Calculated properties

At the r2SCAN level, Sc2Ir4GaAl (space group P4/mmm) shows an ω_p of 1.93 eV, a root-mean-square Fermi velocity of 5.42 ×10⁵ m/s, a ρλ of 76.9 ×10⁻¹⁶ Ω m², a plasma frequency along the direction where it is lowest of 1.92 eV, a max. plasma freq. of 1.96 eV and a ρ_0λ along the best axis of 74.2 ×10⁻¹⁶ Ω m². According to r2SCAN, La2Pt3Sb (space group Fmmm) has an ω_p of 1.64 eV, a root-mean-square Fermi velocity of 3.63 ×10⁵ m/s, a ρλ of 69.9 ×10⁻¹⁶ Ω m², a plasma frequency along the direction where it is lowest of 1.51 eV, a max. plasma freq. of 1.81 eV and a ρ_0λ along the best axis of 55.7 ×10⁻¹⁶ Ω m². According to r²SCAN+rVV10, tetragonal Ba2Pd4Bi3Sb (space group P-4m2, tetragonal) has an ω_p of 3.72 eV, a root-mean-square Fermi velocity of 5.06 ×10⁵ m/s, a ρλ of 20.0 ×10⁻¹⁶ Ω m², a plasma frequency along the direction where it is lowest of 1.67 eV, a max. plasma freq. of 4.40 eV and a ρ_0λ along the best axis of 14.8 ×10⁻¹⁶ Ω m². At the r2SCAN level, orthorhombic CoSbSe (space group Pmn2_1, orthorhombic) shows an ω_p of 1.04 eV, a root-mean-square Fermi velocity of 2.60 ×10⁵ m/s, a ρλ of 123 ×10⁻¹⁶ Ω m², a plasma frequency along the direction where it is lowest of 0.85 eV, a max. plasma freq. of 1.25 eV and a ρ_0λ along the best axis of 96.8 ×10⁻¹⁶ Ω m². According to r2SCAN, orthorhombic Y2ScRhGa3Si2 (space group Amm2, orthorhombic) has an ω_p of 2.82 eV, a root-mean-square Fermi velocity of 4.83 ×10⁵ m/s, a ρλ of 31.1 ×10⁻¹⁶ Ω m², a plasma frequency along the direction where it is lowest of 2.66 eV, a max. plasma freq. of 3.09 eV and a ρ_0λ along the best axis of 23.4 ×10⁻¹⁶ Ω m². According to r2SCAN, tetragonal Ti4PdCu (space group P4/mmm, tetragonal) has an ω_p of 3.19 eV, a root-mean-square Fermi velocity of 3.88 ×10⁵ m/s, a ρλ of 19.5 ×10⁻¹⁶ Ω m², a plasma frequency along the direction where it is lowest of 2.71 eV, a max. plasma freq. of 3.41 eV and a ρ_0λ along the best axis of 16.8 ×10⁻¹⁶ Ω m². At the r2SCAN level, cubic Sc4Ge3 (space group I-43d, cubic) shows an ω_p of 0.75 eV, a root-mean-square Fermi velocity of 2.10 ×10⁵ m/s and a ρλ of 247 ×10⁻¹⁶ Ω m². At the r2SCAN level, Nb4CP2 (space group P-62m) shows an ω_p of 2.86 eV, a root-mean-square Fermi velocity of 2.93 ×10⁵ m/s, a ρλ of 19.3 ×10⁻¹⁶ Ω m², a plasma frequency along the direction where it is lowest of 2.53 eV, a max. plasma freq. of 3.44 eV and a ρ_0λ along the best axis of 13.3 ×10⁻¹⁶ Ω m². At the r2SCAN level, tetragonal Ti5CrRu4 (space group P4/mmm, tetragonal) shows an ω_p of 4.09 eV, a root-mean-square Fermi velocity of 4.48 ×10⁵ m/s, a ρλ of 15.9 ×10⁻¹⁶ Ω m², a plasma frequency along the direction where it is lowest of 3.29 eV, a max. plasma freq. of 4.44 eV and a ρ_0λ along the best axis of 13.1 ×10⁻¹⁶ Ω m². According to r²SCAN+rVV10, monoclinic Ti2SbS6 (space group C2/m, monoclinic) has an ω_p of 2.00 eV, a root-mean-square Fermi velocity of 3.84 ×10⁵ m/s, a ρλ of 48.8 ×10⁻¹⁶ Ω m², a plasma frequency along the direction where it is lowest of 0.45 eV, a max. plasma freq. of 2.85 eV and a ρ_0λ along the best axis of 26.3 ×10⁻¹⁶ Ω m². At the r²SCAN+rVV10 level, orthorhombic holmium tritelluride (HoTe3) (space group Cmcm, orthorhombic) shows an ω_p of 6.04 eV, a root-mean-square Fermi velocity of 14.8 ×10⁵ m/s, a ρλ of 20.5 ×10⁻¹⁶ Ω m², a plasma frequency along the direction where it is lowest of 0.60 eV, a max. plasma freq. of 7.53 eV and a ρ_0λ along the best axis of 13.3 ×10⁻¹⁶ Ω m². According to r2SCAN, tetragonal La2MgPd4Sn3 (space group P-4m2, tetragonal) has an ω_p of 3.64 eV, a root-mean-square Fermi velocity of 4.78 ×10⁵ m/s, a ρλ of 18.9 ×10⁻¹⁶ Ω m², a plasma frequency along the direction where it is lowest of 2.89 eV, a max. plasma freq. of 3.96 eV and a ρ_0λ along the best axis of 15.6 ×10⁻¹⁶ Ω m².